DFT results

PBEsol on r²SCAN geometries gives a Fe interstitial (Fe_i) in niobium disilicide (NbSi2) in No. 180 (remark: not checked against measurements) a solution energy (against bulk Fe) of 1.38 eV.
DFT (r2SCAN) gives an added Au atom in a-W64B20N16 (geometry-optimized from the largest cavities, site average) (remark: not checked against measurements; a learned potential made the glass; the glass settled further at some sites) a solution energy (against bulk Au) of 1.38 eV.